{"compound": "Cu ad-cluster of 5 atoms on a freestanding MoS2 sheet one layer thick, lacking one in 16 of its top S atoms", "system": "unreacted with the surface", "method": "GGA-PBEsol", "remark": "the same calculation in r2SCAN+rVV10 missed its lab check; the flat form isn't level", "energy of the heaped or upright form less the flat-lying form [eV]": -0.83}
{"compound": "a 5-atom Pd cluster on bare TiN(111), ending in Ti", "system": "unreacted with the surface", "method": "r2SCAN+rVV10", "remark": "this method missed its lab check; a larger cell may hold a lower, longer shape; the program warned about an electronic state; the slab's magnetism may be an artefact", "energy of the heaped or upright form less the flat-lying form [eV]": 2.56}
{"compound": "cluster of 4 Pt atoms on the bare (0001) surface of α-Al2O3", "system": "unreacted with the surface", "method": "r2SCAN+rVV10", "remark": "this method missed its lab check; the flat form isn't level", "energy of the heaped or upright form less the flat-lying form [eV]": 0.43}
{"compound": "a 3-atom Sn cluster on Si(111), with one H on each top Si atom", "system": "unreacted with the surface", "method": "r2SCAN+rVV10", "remark": "this method missed its lab check; rests on an intact structure that is metastable against reacting with the surface", "energy of the heaped or upright form less the flat-lying form [eV]": -0.25}